First-principles data

r2SCAN gives interstitial hydrogen in amorphous indium gallium zinc oxide (In:Ga:Zn = 1:1:2) (charge -1, with H bonded to Zn at 1.66 Å, Zn at 1.83 Å, and 2.42 Å from the nearest O) (remark: a learned potential made the glass; this method's wavenumbers just missed their lab check) a highest H vibrational frequency in the harmonic approximation of 1382 1/cm and a Bader charge of H of -0.44 e.
r2SCAN predicts that substitutional hydrogen on an oxygen site, H_O, in amorphous indium gallium zinc oxide (In:Ga:Zn = 2:3:1) (charge +1, with H bonded to Ga at 1.61 Å, In at 2.09 Å, and 2.68 Å from the nearest O) (remark: a learned potential made the glass; this method's wavenumbers just missed their lab check) has a highest H vibrational frequency in the harmonic approximation of 1751 1/cm and a Bader charge of H of -0.46 e.